Simulation summary

## anatase TiO$_2$(101) covered with 10.3 F per nm², reaction Ti* + 4 F* + 2 SiCl4(g) → Ti vacancy + TiF2Cl2(g) + 2 SiFCl3(g) at a top Ti atom (originally bonded to 4 O and 2 F), 1.16 nm² supercell
HSE06-D3(BJ)//r2SCAN+rVV10 results
remark: r2SCAN+rVV10 missed its lab check on which materials etch
energy of the overall reaction per atom removed: 3.12 eV

## YF$_3$(010) slab, reaction Y* + 3 F* + HCOOH(g) → Y vacancy + YF2(HCOO)(g) + HF(g) at a top Y atom (originally bonded to 8 F), 1.66 nm² supercell
ωB97M-V//r2SCAN+rVV10 results
remark: r2SCAN+rVV10 missed its lab check on which materials etch
energy of the overall reaction per atom removed: 6.25 eV

## chlorinated m-HfO$_2$(-111), Cl areal density 9.2 × 10¹⁴ cm⁻², reaction Hf* + 4 Cl* + 2 Hhfac(g) → Hf vacancy + HfCl2(hfac)2(g) + 2 HCl(g) at a top Hf atom (originally bonded to 4 O and 3 Cl), 1.31 nm² supercell
rev-vdW-DF2//r2SCAN+rVV10 results
remark: r2SCAN+rVV10 missed its lab check on which materials etch; includes the strain of a crowded layer; may include a rearrangement of the surface
energy of the overall reaction per atom removed: 0.11 eV

## fluorinated α-Al$_2$O$_3$(0001) with 15.3 F/nm², reaction Al* + 3 F* + 3 H2(g) → Al vacancy + AlH3(g) + 3 HF(g) at a top Al atom (originally bonded to 3 O and 3 F), 1.37 nm² supercell
RPBE//r2SCAN+rVV10 results
remark: r2SCAN+rVV10 missed its lab check on which materials etch
energy of the overall reaction per atom removed: 7.25 eV

## surface-fluorinated bixbyite In$_2$O$_3$(111) (F coverage: 3.4 atoms/nm²), reaction In* + 3 F* + H2(g) → In vacancy + InHF2(g) + HF(g) at a top In atom (originally bonded to 3 O and 3 F), 1.78 nm² supercell
HSE06-D3(BJ)//r2SCAN+rVV10 results
remark: r2SCAN+rVV10 missed its lab check on which materials etch
energy of the overall reaction per atom removed: 6.09 eV

## periodic bulk crystal of AlF$_3$ (R-3c), etch reaction AlF3(s) + 3 Hacac(g) → Al(acac)3(g) + 3 HF(g)
r2SCAN+rVV10 results
energy of the overall reaction per atom removed: 2.22 eV

## periodic bulk crystal of ZnCl$_2$ (Pna21), etch reaction ZnCl2(s) + CH4(g) → ZnCl(CH3)(g) + HCl(g)
ωB97M-V//r2SCAN+rVV10 results
remark: only r2SCAN+rVV10 has a lab check's verdict
energy of the overall reaction per atom removed: 2.92 eV

## pristine Cu$_2$O(111) surface, reaction Cu* + Hacnac(g) → Cu vacancy holding 1 H + Cu(acnac)(g) (acnac = 4-iminopent-2-en-2-olate) at a top Cu atom (originally bonded to 1 O), 1.24 nm² supercell
HSE06-D3(BJ)//r2SCAN+rVV10 results
remark: r2SCAN+rVV10 missed its lab check on which materials etch; its electronic state is in doubt
energy of the overall reaction per atom removed: 2.50 eV